Computed values

ordered WVS2.5Te1.5 in Pm, monoclinic, -2.25% biaxial strain in the (100) plane
functional: r2SCAN+D3(BJ)
V/N: 19.9 Å³/atom

Ti3Co3RuAl in C2221, orthorhombic
functional: PBEsol
V/N: 12.8 Å³/atom